HfTiNi₂Si₂ (space group No. 160) by SCAN (remark: doubtful: it includes the strain energy of another functional's geometry) => formation energy from the elements -0.85 eV atom⁻¹
perovskite ScVO₃, +1% uniaxial strain along [010] by hybrid DFT (HSE06) => theoretical energy band gap 2.38 eV
ZrCr4Co (space group P4/mmm) by SevenNet-l3i5 (machine-learned potential) => second-order elastic constant C44 57.16 GPa, ν_H 0.394, longitudinal sound velocity v_l (polycrystalline) 6.008 km s⁻¹, shear sound speed (polycrystalline) 2.516 km s⁻¹, elastic-constant Debye temperature T_D 355.7 K
inverse Heusler Fe₂CoSi, +1% biaxial strain in the (001) plane by DFT (r2SCAN) => average in-plane normal stress (+ tensile, − compressive) 2.559 GPa